Computed values

[r²SCAN+rVV10] Ga2CdSe3S [No. 1]: formation energy = -0.8 eV per atom
[r2SCAN] Sn2InSc [No. 123]: formation energy = -0.3 eV per atom
[r2SCAN] Ca3Na3IO8 [No. 166]: formation energy = -2.0 eV per atom
[r2SCAN] Cu3FrO2 [No. 164]: formation energy = -0.8 eV per atom
[r2SCAN] Zn2HgO3 [No. 43]: formation energy = -1.1 eV per atom
[r2SCAN] Y5Pa2O12 [C2/m]: formation energy = -3.7 eV per atom
[r2SCAN] IrSr8Ba2 [No. 12]: formation energy = -0.1 eV per atom
[r2SCAN] Zn6VTi [No. 123]: formation energy = -0.2 eV per atom
[r2SCAN] Mg4CuIn [C2/c]: formation energy = -0.1 eV per atom
[r²SCAN+rVV10] KPuTeCl2 [Cmcm]: formation energy = -2.0 eV per atom
[r2SCAN] InAu4La5 [No. 123]: formation energy = -0.8 eV per atom
[r2SCAN] GaPt3Ac2Si4 [No. 115]: formation energy = -1.0 eV per atom
[r2SCAN] Cu7La3Si4 [No. 12]: formation energy = -0.4 eV per atom
[r²SCAN+rVV10] Hf2AsS2 [No. 166]: formation energy = -1.5 eV per atom
[r²SCAN+rVV10] VAg2RbS4 [No. 40]: formation energy = -0.8 eV per atom
[r2SCAN] Pd2BaSb2 [No. 129]: formation energy = -0.9 eV per atom
[r2SCAN] GaMn3Hf2 [No. 166]: formation energy = -0.3 eV per atom
[r2SCAN] LiPuZrS4 [Imma]: formation energy = -1.9 eV per atom
[r²SCAN+rVV10] C20H14O2 [No. 2]: formation energy = -0.1 eV per atom
[r2SCAN] AgCa12Sr3 [No. 123]: formation energy = 0.0 eV per atom
[r2SCAN] La3Ni6Zn5 [Immm]: formation energy = -0.3 eV per atom
[r²SCAN+rVV10] TcRb2CsCl8 [No. 10]: formation energy = -1.7 eV per atom
[r²SCAN+rVV10] Pa3NaK4S8 [No. 166]: formation energy = -1.8 eV per atom
[r²SCAN+U] AlVF5 [Immm]: formation energy = -3.5 eV per atom
[r²SCAN+rVV10] Sc2Rb2Sb2S [No. 139]: formation energy = -1.2 eV per atom
[r2SCAN] Fe17La2C2 [No. 12]: formation energy = 0.0 eV per atom
[r2SCAN] Nb3V3Rh2 [R32]: formation energy = -0.3 eV per atom
[r2SCAN] WMg2B6 [No. 191]: formation energy = -0.3 eV per atom
[r2SCAN] ZnPdCe [No. 189]: formation energy = -0.7 eV per atom
[r2SCAN] Li2MnS2 [Ibam]: formation energy = -1.3 eV per atom
[r²SCAN+rVV10] ordered Hg0.5Cd0.5S [No. 62]: formation energy = -0.4 eV per atom
[r2SCAN] Li2RaP2 [I4/mmm]: formation energy = -0.9 eV per atom